{"formula": "Ba2AgPuO6", "sg": "I4/m, tetragonal", "xc": "HSE06", "calculated least direct gap [eV]": 2.21}
{"formula": "SrDy2CuO5", "sg": "Pnma, orthorhombic", "xc": "r²SCAN", "electron mass (along b) [m_e]": 8.0, "electron mass (along a) [m_e]": 12}
{"formula": "KAg2BiF8", "sg": "P-1", "xc": "r²SCAN", "nearest neighbours (Ag–F) [Å]": 2.03, "nearest neighbours (Bi–F) [Å]": 2.29, "nearest neighbours (K–F) [Å]": 2.59}
{"formula": "La2Cd2AsPO2", "sg": "P4mm", "xc": "r²SCAN + spin-orbit coupling", "valence spin splitting [meV]": 0.00, "conduction spin splitting [meV]": 0.00}